DFT results

Crystal	Symmetry	Functional	Result
Cu2MgInS4	I-42m, no. 121	r²SCAN	minimum copper–sulfur bond distance d_min 2.30 angstrom; minimum magnesium–sulfur bond distance d_min 2.44 angstrom; minimum indium–sulfur bond distance d_min 2.47 angstrom
MgCuAs	P63mc, no. 186	r²SCAN	minimum copper–arsenic bond distance d_min 2.49 angstrom; minimum magnesium–copper bond distance d_min 2.67 angstrom
BaAgIn2Ge	Imm2, no. 44	r²SCAN	minimum indium–germanium bond distance d_min 2.74 angstrom; minimum silver–germanium bond distance d_min 2.85 angstrom; minimum barium–germanium bond distance d_min 3.56 angstrom
Rb3CuCd2Cl9	C2/m	r2SCAN+U+rVV10	minimum copper–chlorine bond distance d_min 2.32 angstrom; minimum cadmium–chlorine bond distance d_min 2.50 angstrom; minimum rubidium–chlorine bond distance d_min 3.27 angstrom
Ca5Ni2Sb	I4/mcm, no. 140	r²SCAN	minimum Ni–Ni interatomic distance 2.27 angstrom; minimum calcium–nickel bond distance d_min 2.97 angstrom; minimum calcium–antimony bond distance d_min 3.30 angstrom
RbSmGeSe4	P212121, no. 19	r2SCAN+rVV10	minimum germanium–selenium bond distance d_min 2.32 angstrom; minimum samarium–selenium bond distance d_min 2.95 angstrom; minimum rubidium–selenium bond distance d_min 3.36 angstrom
Ca3AuAl3Ge2	P-62m, no. 189	r²SCAN	minimum aluminum–germanium bond distance d_min 2.73 angstrom; minimum gold–aluminum bond distance d_min 2.75 angstrom; minimum calcium–gold bond distance d_min 2.99 angstrom
La2Rh3In	R-3m, no. 166	r²SCAN	minimum rhodium–indium bond distance d_min 2.67 angstrom; minimum lanthanum–rhodium bond distance d_min 2.97 angstrom
Y3ScP4	Cmmm, no. 65	r²SCAN	minimum scandium–phosphorus bond distance d_min 2.74 angstrom; minimum yttrium–phosphorus bond distance d_min 2.80 angstrom
GdPa2O6	Immm, no. 71	r²SCAN	minimum protactinium–oxygen bond distance d_min 2.30 angstrom; minimum gadolinium–oxygen bond distance d_min 2.39 angstrom
Pt4Cu3Ge	I4/mmm, no. 139	r²SCAN	minimum platinum–copper bond distance d_min 2.62 angstrom; minimum platinum–germanium bond distance d_min 2.62 angstrom
RbLi2AcBr6	R-3	r2SCAN+rVV10	minimum lithium–bromine bond distance d_min 2.73 angstrom; minimum actinium–bromine bond distance d_min 3.03 angstrom; minimum rubidium–bromine bond distance d_min 3.40 angstrom